With EAM (force field), we obtain for Fe2Co3Pt5 (space group P4/mmm) (remark: without LO-TO splitting) a highest-frequency Γ mode without LO–TO splitting of 242 cm^-1. Calculations on In3BiSe (space group P21/m) with PET-MAD-S 1.6 (machine-learned potential) (remark: without LO-TO splitting) yield a highest-frequency Γ mode without LO–TO splitting of 181 cm^-1. With DFT (PBEsol), we obtain for full-Heusler HfPd2Sn (remark: without LO-TO splitting) a highest-frequency Γ mode without LO–TO splitting of 147 cm^-1. Calculations on CaOCl (space group C2/m) with vdW-DF-C09 (remark: without LO-TO splitting) yield a highest-frequency Γ mode without LO–TO splitting of 860 cm^-1. With DFT (PBEsol), we obtain for MgRhZn (space group I4/mmm) (remark: without LO-TO splitting) a highest-frequency Γ mode without LO–TO splitting of 253 cm^-1. With DFT (PBEsol), we obtain for HgP2 (space group Pna21) (remark: without LO-TO splitting) a highest-frequency Γ mode without LO–TO splitting of 457 cm^-1. Calculations on Ti2MoAl3 (space group Cmmm) with EAM (force field) (remark: without LO-TO splitting) yield a highest-frequency Γ mode without LO–TO splitting of 279 cm^-1. Calculations on Sc2SbS (space group R-3m) with SevenNet-l3i5 (machine-learned potential) (remark: without LO-TO splitting) yield a highest-frequency Γ mode without LO–TO splitting of 315 cm^-1. With DFT (PBEsol), we obtain for ScHfNi (space group Pnma) (remark: without LO-TO splitting) a highest-frequency Γ mode without LO–TO splitting of 240 cm^-1. Calculations on Li2NbVSe4 (space group P-6m2) with DFT (PBEsol) (remark: without LO-TO splitting) yield a highest-frequency Γ mode without LO–TO splitting of 396 cm^-1. Calculations on ScMo2Al4 (space group I4/mmm) with DFT (PBEsol) (remark: without LO-TO splitting) yield a highest-frequency Γ mode without LO–TO splitting of 427 cm^-1. With MACE-MPA-0 (machine-learned potential), we obtain for BaAgI3 (space group C2/m) (remark: without LO-TO splitting) a highest-frequency Γ mode without LO–TO splitting of 122 cm^-1. Calculations on Ag4Zn5Al (space group P4/mmm) with DFT (PBEsol) (remark: without LO-TO splitting) yield a highest-frequency Γ mode without LO–TO splitting of 230 cm^-1. With rVV10, we obtain for TiV2Se6 (space group C2/m) (remark: without LO-TO splitting) a highest-frequency Γ mode without LO–TO splitting of 302 cm^-1. Calculations on Au2GaSb (space group I-42d) with PET-OMat-S (machine-learned potential) (remark: without LO-TO splitting) yield a highest-frequency Γ mode without LO–TO splitting of 210 cm^-1. Calculations on TiNi2Al5 (space group I4/mmm) with MEAM (force field) (remark: doubtful: it relaxed to a cell whose proportions differ from the given one's by over 8%; without LO-TO splitting) yield a highest-frequency Γ mode without LO–TO splitting of 406 cm^-1. With PET-OMat-S (machine-learned potential), we obtain for NbMo2 (space group I4/mmm) (remark: without LO-TO splitting) a highest-frequency Γ mode without LO–TO splitting of 254 cm^-1. Calculations on Ag8Al (space group I4/mmm) with DFT (PBEsol) (remark: without LO-TO splitting) yield a highest-frequency Γ mode without LO–TO splitting of 202 cm^-1. With SevenNet-0 (machine-learned potential), we obtain for V5MnRu4 (space group P4/mmm) (remark: without LO-TO splitting) a highest-frequency Γ mode without LO–TO splitting of 266 cm^-1. With DFT (PBEsol), we obtain for Nb4Sn3 (space group I4/mmm) (remark: without LO-TO splitting) a highest-frequency Γ mode without LO–TO splitting of 222 cm^-1. Calculations on MgZr3Rh4 (space group R-3m) with SevenNet-l3i5 (machine-learned potential) (remark: without LO-TO splitting) yield a highest-frequency Γ mode without LO–TO splitting of 219 cm^-1. Calculations on MnCo4Ni4 (space group I4/mmm) with DFT (PBEsol) (remark: without LO-TO splitting) yield a highest-frequency Γ mode without LO–TO splitting of 272 cm^-1. With PET-OMat-S (machine-learned potential), we obtain for NaFeO6I (space group P312) (remark: without LO-TO splitting) a highest-frequency Γ mode without LO–TO splitting of 656 cm^-1. Calculations on W5As4 (space group I4/m) with PET-MAD-S 1.6 (machine-learned potential) (remark: without LO-TO splitting) yield a highest-frequency Γ mode without LO–TO splitting of 301 cm^-1.